Simulation summary

Formula & Symmetry & System & Method & Result \\
\hline
Mg$_2$V$_2$O$_7$ (magnesium pyrovanadate) & P$\bar{1}$ & substitutional Li on the Mg site, site 2i at 0.01 0.29 0.08, in the growth that favours it most & r2SCAN with HSE06 band edges & energy of defect formation with the Fermi level at the gap centre 1.08 eV \\
ZrNiGa & P$\bar{6}$2m & Ga–Ni exchange defect, charge: 0 & r²SCAN & swap energy ΔE$_{swap}$ for two nearby atoms 1.15 eV \\
CaMn(BO$_3$)$_2$ & R$\bar{3}$ & (10$\bar{1}$4) surface, O termination above O and B & r2SCAN+U & vertical relaxation of surface oxygen (negative towards the centre of the slab) -0.25 Å \\
BeSe$_{0.369}$Te$_{0.631}$ & F$\bar{4}$3m & random mixed crystal & HSE & calculated E$_g$ (with SOC) 2.54 eV; calculated E$_g$ bowing factor 0.89 eV \\
MnIr$_4$ & I4/m & (110) surface, half a layer of Mn termination above Ir & r²SCAN & work function φ 4.33 eV \\
Zn$_{0.75}$Be$_{0.25}$SiN$_2$ & Pna2$_1$ & random mixed crystal & HSE & calculated energy gap 5.39 eV \\
LiAlSi & F$\bar{4}$3m & (100) surface, Si termination above LiAl, from the bulk band edges & r²SCAN & electron affinity 4.56 eV \\
Ag$_2$CuAsO$_4$ & P1 & substitutional F on the O site, site 1a at 0.09 0.26 0.26, in the growth that favours it most & r2SCAN with HSE06 band edges & energy of defect formation with the Fermi level at the gap centre 0.74 eV \\